Simulation summary

According to PET-OMAD-S (machine-learned potential), Sn3BiSbSe6 (P312) has a shear modulus (Hill average) of 18.26 GPa, a Young's modulus (Hill average) of 47.76 GPa, a highest zone-centre vibration of the computed cell of 168.2 cm⁻¹, a Poisson's ratio (Hill average) of 0.308, a longitudinal speed of sound in a polycrystal of 3.250 km/s and a transverse speed of sound in a polycrystal of 1.712 km/s. According to BLYP+U+D3(BJ), monoclinic CuAg2C3N3Se2S (No. 8) (remark: doubtful: it includes the strain energy of another functional's geometry) has an energy of mixing from CuAg2C3N3S3 and CuAg2C3N3Se3 in the Cm structure of 0.561 meV/atom. At the DFT (PBEsol) level, monoclinic Lu2C3N6 (No. 12) shows a shear modulus (Hill average) of 51.41 GPa, a Young's modulus (Hill average) of 134.4 GPa, a Poisson's ratio (Hill average) of 0.308, a longitudinal speed of sound in a polycrystal of 5.553 km/s and a transverse speed of sound in a polycrystal of 2.927 km/s. According to HSE12, Nb4CP2N (P-3m1) has a density of states within about 0.2 eV of the Fermi level of 0.329 states/eV per atom. According to PBEsol+D3(BJ), tetragonal GaGe2Sb (No. 122) (remark: doubtful: it includes the strain energy of another functional's geometry) has an energy of formation of 0.1 eV per atom. At the DFT (PBEsol) level, W3NbC4 (Amm2) shows a bulk modulus of 374 GPa. According to RPA@r2SCAN, tetragonal Ba2GeSiN4 (No. 82) has an energy of formation of -0.9 eV per atom. At the DFT (LDA) level, tetragonal Zn3S2Te (No. 119) (+3.6% (001) biaxial strain, out-of-plane dimension fixed) shows an energy relative to the unstrained cell of 25.17 meV/atom and a mean in-plane stress, positive in tension of 5.058 GPa. According to PET-OMat-S (machine-learned potential), tetragonal Na2K2SSe (No. 99) (remark: without LO-TO splitting) has a top optical phonon of 231 cm⁻¹. At the DFT (LDA) level, tetragonal Cd4ZnSeTe4 (No. 119) shows a hole mass (harmonic mean over directions) of 0.143 m_e. According to DFT (PBEsol), rhombohedral SrMgIrGa (No. 160) (cell parameters taken from SrMgNiGa) has a resistivity at 300 K of 37 μΩ cm. At the DFT (r2SCAN) level, tetragonal Ga2Al3As5 (No. 119) shows a calculated band gap of 1.6 eV. At the PET-OMat-S (machine-learned potential) level, MoNi6In (P4/mmm) (remark: without LO-TO splitting) shows a top optical phonon of 266 cm⁻¹. At the SOGGA level, SnCoGe (F-43m) (remark: doubtful) shows a mean Fermi velocity of 5.894 10⁵ m/s. According to DFT (PBEsol), tetragonal Li2CdPbO4 (No. 121) has an elastic constant C33 of 43.28 GPa, an elastic constant C44 of 29.91 GPa, a Poisson's ratio (Hill average) of 0.338, a longitudinal speed of sound in a polycrystal of 3.662 km/s, a transverse speed of sound in a polycrystal of 1.811 km/s and an elastic Debye temperature of 259.9 K. According to LDA (VWN), Ti3Mo2 (R-3m) (+2% biaxial strain in the (0001) plane, other dimensions held) has a density of states within about 0.2 eV of the Fermi level of 1.319 states/eV per atom. At the hybrid DFT (HSE06) level, rhombohedral Ti2Nb3 (No. 166) (cell parameters taken from Ti2W3) shows a density of states within about 0.2 eV of the Fermi level of 1.032 states/eV per atom. According to DFT (PBEsol), rhombohedral Hg4SSeTe2 (No. 166) (at a pressure of 1.5 GPa) has a lowest optical phonon at the zone centre (negative if imaginary) of -38.08 cm⁻¹. According to DFT (PBEsol), monoclinic Mo2WRu3Ni6 (No. 12) (-3.6% (001) biaxial strain, out-of-plane dimension fixed) has a lowest optical phonon at the zone centre (negative if imaginary) of 97.82 cm⁻¹. According to DD-r2SCANH, triclinic CaZn2Al2Se6 (No. 1) has a calculated smallest direct gap of 3.508 eV. At the DFT (PBEsol) level, hexagonal WCu2 (No. 191) (cell parameters taken from TiCu2) shows a density of states within about 0.2 eV of the Fermi level of 0.883 states/eV per atom, a Drude plasma energy (in the basal plane) of 4.142 eV, a resistivity times mean free path, ρλ (mean over directions) of 8.636 10⁻¹⁶ Ω m², a resistivity times mean free path, ρλ (in the basal plane) of 10.10 10⁻¹⁶ Ω m² and a resistivity times mean free path, ρλ (along c) of 6.696 10⁻¹⁶ Ω m². At the r2SCAN0 level, ZrSiC2 (P3m1) (+1.2% biaxial strain in the (0001) plane) shows a calculated smallest direct gap of 2.375 eV. According to DFT (PBEsol), monoclinic Ge4Sn2S4TeSe (No. 8) ((001) biaxial strain, ε = -0.5%) has an energy relative to the unstrained cell of 0.383 meV/atom and a mean in-plane stress, positive in tension of -0.559 GPa. According to DFT (LDA), cubic MgZrIrIn (No. 216) has a hole mass (harmonic mean over directions) of 0.558 m_e, a shear modulus (Hill average) of 54.67 GPa, a Young's modulus (Hill average) of 146.4 GPa, an elastic constant C11 of 179.1 GPa and an elastic constant C12 of 137.8 GPa. According to BLYP, D022 VNi3 (+1.6% strain along [001], no Poisson relaxation) has a density of states within about 0.2 eV of the Fermi level of 0.790 states/eV per atom, a mean Fermi velocity of 2.492 10⁵ m/s, an energy relative to the unstrained cell of 2.519 meV/atom and a uniaxial stress, positive in tension of 4.171 GPa. According to hybrid DFT (HSE06), tetragonal Au2CdSiTe4 (No. 82) has a volume of 31 Å³ per atom. At the hybrid DFT (HSE06) level, orthorhombic Al2NP (No. 26) (-4.5% uniaxial deformation along [010]) shows a calculated smallest direct gap of 1.870 eV. According to DFT (r2SCAN), B6As5N (P31m) has an energy of formation of -0.1 eV per atom. At the PET-MAD-S 1.6 (machine-learned potential) level, tetragonal Ba2CaAu (No. 123) shows a volume of 42 Å³ per atom. According to M11, Mg3GeN3 (R-3) has a calculated band gap of 7.2 eV. At the r2SCAN+D4 level, monoclinic TlLiCd3O4 (No. 8) shows a mean electronic relative permittivity of 5.715 and a long-wavelength refractive index (mean over directions) of 2.391. At the MACE-MPA-0 (machine-learned potential) level, rhombohedral BaIr2Ru (No. 160) (cell parameters taken from BaIr2Ni) (remark: without LO-TO splitting) shows a top optical phonon of 161 cm⁻¹.